Within DFT-r2SCAN, SrCaN (space group R3m) is found to have an intrinsic (phonon-limited) resistivity along the easy transport direction at 300 K of 6.71 uOhm cm, an electrical resistivity anisotropy ratio (max/min) of 18.09, a Ziman resistivity ρe-ph at T = 77 K (r²SCAN) of 1.12 uOhm cm, a temperature coefficient of the phonon-limited resistivity at 300 K in r2SCAN of 0.40 % per K, a τ_Drude (300 K, r2SCAN) of 67.8 fs and a Drude plasma frequency calculated with r2SCAN of 2.71 eV.
LaRhH3 (space group Pm-3m) was studied in DFT-PBEsol, where its intrinsic (phonon-limited) resistivity along the easy transport direction at 300 K equals 15.36 uOhm cm, its electrical resistivity anisotropy ratio (max/min) equals 1.00, its Ziman resistivity ρe-ph at T = 77 K equals 2.71 uOhm cm, its temperature coefficient of resistivity (TCR) due to electron-phonon scattering at 300 K equals 0.435 % per K, its Drude transport lifetime τtr at T = 300 K equals 9.2 fs and its ħω_p (PBEsol) equals 5.88 eV.
LaTcSi (space group P4/nmm) was studied in DFT-PBEsol, where its intrinsic (phonon-limited) resistivity along the easy transport direction at 300 K equals 66.21 uOhm cm, its electrical resistivity anisotropy ratio (max/min) equals 1.36, its Ziman resistivity ρe-ph at T = 77 K equals 13.95 uOhm cm, its temperature coefficient of resistivity (TCR) due to electron-phonon scattering at 300 K equals 0.35 % per K, its Drude transport lifetime τtr at T = 300 K equals 8.7 fs and its ħω_p (PBEsol) equals 2.78 eV.
Within DFT-PBEsol, L21 ScPd2Al is found to have an intrinsic (phonon-limited) resistivity along the easy transport direction at 300 K of 20.99 uOhm cm, an electrical resistivity anisotropy ratio (max/min) of 1.00, a Ziman resistivity ρe-ph at T = 77 K of 4.51 uOhm cm, a temperature coefficient of resistivity (TCR) due to electron-phonon scattering at 300 K of 0.34 % per K, a Drude transport lifetime τtr at T = 300 K of 7.0 fs and a ħω_p (PBEsol) of 5.79 eV.
CaGa2Al2 (space group I4/mmm) was studied in DFT-PBEsol, where its intrinsic (phonon-limited) resistivity along the easy transport direction at 300 K equals 17.55 uOhm cm, its electrical resistivity anisotropy ratio (max/min) equals 2.64, its Ziman resistivity ρe-ph at T = 77 K equals 3.61 uOhm cm, its temperature coefficient of resistivity (TCR) due to electron-phonon scattering at 300 K equals 0.36 % per K, its Drude transport lifetime τtr at T = 300 K equals 9.7 fs and its ħω_p (PBEsol) equals 4.77 eV.
NaTi2CO2 (space group P-3m1) was studied in DFT-PBEsol, where its intrinsic (phonon-limited) resistivity along the easy transport direction at 300 K equals 16.50 uOhm cm, its electrical resistivity anisotropy ratio (max/min) equals 63.67, its Ziman resistivity ρe-ph at T = 77 K equals 1.11 uOhm cm, its temperature coefficient of resistivity (TCR) due to electron-phonon scattering at 300 K equals 0.48 % per K, its Drude transport lifetime τtr at T = 300 K equals 12.4 fs and its ħω_p (PBEsol) equals 4.02 eV.
Within DFT-PBEsol, Pt3Hg (space group P4/mmm) is found to have an intrinsic (phonon-limited) resistivity along the easy transport direction at 300 K of 13.70 uOhm cm, an electrical resistivity anisotropy ratio (max/min) of 1.87, a Ziman resistivity ρe-ph at T = 77 K of 3.31 uOhm cm, a temperature coefficient of resistivity (TCR) due to electron-phonon scattering at 300 K of 0.35 % per K, a Drude transport lifetime τtr at T = 300 K of 8.8 fs and a ħω_p (PBEsol) of 5.85 eV.
NiPdZn2 (space group Pmmm) was studied in DFT-r2SCAN, where its intrinsic (phonon-limited) resistivity along the easy transport direction at 300 K equals 2.94 uOhm cm.
Within DFT-r2SCAN, LaIr2Ge2 (space group I4/mmm) is found to have an intrinsic (phonon-limited) resistivity along the easy transport direction at 300 K of 9.54 uOhm cm, an electrical resistivity anisotropy ratio (max/min) of 3.47, a Ziman resistivity ρe-ph at T = 77 K (r²SCAN) of 3.20 uOhm cm, a temperature coefficient of the phonon-limited resistivity at 300 K in r2SCAN of 0.36 % per K, a τ_Drude (300 K, r2SCAN) of 15.9 fs and a Drude plasma frequency calculated with r2SCAN of 4.11 eV.
Within DFT-PBEsol, VMo2Re (space group Fm-3m) is found to have an intrinsic (phonon-limited) resistivity along the easy transport direction at 300 K of 8.43 uOhm cm, an electrical resistivity anisotropy ratio (max/min) of 1.00 and a square-wire resistivity ρ (w = 8 nm, T = 300 K) of 18.7 uOhm cm.
MgCd (space group Pmma) was studied in DFT-PBEsol, where its intrinsic (phonon-limited) resistivity along the easy transport direction at 300 K equals 5.36 uOhm cm, its electrical resistivity anisotropy ratio (max/min) equals 1.47, its Ziman resistivity ρe-ph at T = 77 K equals 1.21 uOhm cm, its temperature coefficient of resistivity (TCR) due to electron-phonon scattering at 300 K equals 0.35 % per K, its Drude transport lifetime τtr at T = 300 K equals 15.7 fs and its ħω_p (PBEsol) equals 6.98 eV.
Within DFT-PBEsol, W2SiP (space group P-6m2) is found to have an intrinsic (phonon-limited) resistivity along the easy transport direction at 300 K of 12.38 uOhm cm, an electrical resistivity anisotropy ratio (max/min) of 1.42 and a square-wire resistivity ρ (w = 8 nm, T = 300 K) of 23.0 uOhm cm.
YGa2Si2 (space group P-3m1) was studied in DFT-PBEsol, where its intrinsic (phonon-limited) resistivity along the easy transport direction at 300 K equals 13.17 uOhm cm, its electrical resistivity anisotropy ratio (max/min) equals 2.31, its Ziman resistivity ρe-ph at T = 77 K equals 2.36 uOhm cm, its temperature coefficient of resistivity (TCR) due to electron-phonon scattering at 300 K equals 0.38 % per K, its Drude transport lifetime τtr at T = 300 K equals 13.1 fs and its ħω_p (PBEsol) equals 4.79 eV.
LaSnBi (space group Cmcm) was studied in DFT-PBEsol, where its intrinsic (phonon-limited) resistivity along the easy transport direction at 300 K equals 13.72 uOhm cm, its electrical resistivity anisotropy ratio (max/min) equals 5.03, its Ziman resistivity ρe-ph at T = 77 K equals 4.06 uOhm cm, its temperature coefficient of resistivity (TCR) due to electron-phonon scattering at 300 K equals 0.34 % per K, its Drude transport lifetime τtr at T = 300 K equals 12.0 fs and its ħω_p (PBEsol) equals 4.57 eV.
Hf2NiP (space group Amm2) was studied in DFT-PBEsol, where its intrinsic (phonon-limited) resistivity along the easy transport direction at 300 K equals 32.90 uOhm cm, its electrical resistivity anisotropy ratio (max/min) equals 3.14, its Ziman resistivity ρe-ph at T = 77 K equals 9.89 uOhm cm, its temperature coefficient of resistivity (TCR) due to electron-phonon scattering at 300 K equals 0.35 % per K, its Drude transport lifetime τtr at T = 300 K equals 8.2 fs and its ħω_p (PBEsol) equals 3.34 eV.
HfTiB4 (space group P6/mmm) was studied in DFT-PBEsol, where its intrinsic (phonon-limited) resistivity along the easy transport direction at 300 K equals 5.15 uOhm cm, its electrical resistivity anisotropy ratio (max/min) equals 1.51, its Ziman resistivity ρe-ph at T = 77 K equals 0.30 uOhm cm, its temperature coefficient of resistivity (TCR) due to electron-phonon scattering at 300 K equals 0.53 % per K, its Drude transport lifetime τtr at T = 300 K equals 51.2 fs and its ħω_p (PBEsol) equals 4.05 eV.